Simulation summary

According to TASK, a regular Si atom (as a self-trapping site) near the interface of monoclinic HfO2(001) on amorphous SiO2 (4-coordinated site (all O) in amorphous SiO2, 0.6 Å away from interface 1) (remark: one site in one model; a metastable level in HSE06; the carrier is trapped on other atoms nearby; involves a charge at which the stack's own anions bond to each other; the same calculation in HSE06 missed its lab check) has a height of the +2/+1 charge-state transition level above the valence band maximum of monoclinic HfO2 of 0.41 eV.